Simulation summary

r2SCAN meta-GGA gives an α-In2Se3-structured In2S3 single layer (-4% isotropic in-plane strain, all dipoles reversed in unison, cell fixed along the path) (remark: not checked against measurements) a switching barrier of 11.23 meV per 5-atom cell.
r2SCAN+rVV10 gives an α-In2Se3-type monolayer of Ga2Se3 (at -1% biaxial strain, uniform polarization reversal at fixed lattice) (remark: not checked against measurements) a switching barrier of 55.52 meV per 5-atom cell.